DFT results

Compound & Case & Functional & Remark & Initial-state O 1s core-level binding energy shift relative to the O average in the defect-free film [eV] & Initial-state ΔBE(O 1s) vs. the same atom without the defect [eV] \\
\hline
amorphous In-Ga oxide (In:Ga = 2:1) & O atom (bonded to 4 In; 3.82 Å from the defect) at interstitial H (charge +1; as a hydroxyl; nearest metals In at 2.5 Å, In at 2.5 Å, In at 2.6 Å, In at 2.9 Å and Ga at 3.0 Å) & r2SCAN & not checked against measurements; a learned potential made the glass; without the cell's charged background, about 0.2 eV higher per unit of positive charge; with the core hole its sign may differ & 0.19 & 0.10 \\
a-InZnO (In:Zn = 2:1) & O atom (neighbours Zn at 1.99 Å (which has 4 O), In at 2.09 Å (4 O), In at 2.18 Å (5 O), In at 2.30 Å (5 O); 2.65 Å from the defect) at an O vacancy holding one H (charge +1; as H on metal; the missing O was bonded to 4 In; nearest metals In at 1.9 Å, In at 2.4 Å, In at 2.4 Å, In at 2.8 Å and Zn at 3.5 Å) & r2SCAN & not checked against measurements; a learned potential made the glass; without the cell's charged background, about 0.2 eV higher per unit of positive charge; with the core hole its sign may differ & 0.20 & 0.45 \\
amorphous InGaZnO4 & O atom (bonded to 1 Ga and 2 Zn; 2.99 Å from the defect) at an O vacancy with one H 2.1 Å away (charge -1; as H on metal; the missing O was bonded to 1 Ga and 2 Zn; the metals nearest to the vacant site are Zn at 1.4 Å, Ga at 1.6 Å, Zn at 2.8 Å, Zn at 3.4 Å and Zn at 3.6 Å) & r2SCAN & not checked against measurements; a learned potential made the glass; metals trap two of the electrons, and in HSE06 such forms are almost never as stable as charge +1; without the cell's charged background, about 0.2 eV higher per unit of positive charge; with the core hole its sign may differ & -0.41 & -0.43 \\
a-GaZnO (Ga:Zn = 1:5) & O atom (bonded to 4 Zn; 3.85 Å from the defect) at an O vacancy holding one H (charge -1; as H on metal; the missing O was bonded to 1 Ga and 3 Zn; nearest metals Zn at 1.6 Å, Zn at 2.2 Å, Zn at 2.2 Å, Ga at 2.3 Å and Zn at 3.3 Å) & r2SCAN & not checked against measurements; a learned potential made the glass; it may ionize in a larger cell; metals trap two of the electrons, and in HSE06 such forms are almost never as stable as charge +1; without the cell's charged background, about 0.2 eV higher per unit of positive charge; with the core hole its sign may differ & -0.75 & -0.71 \\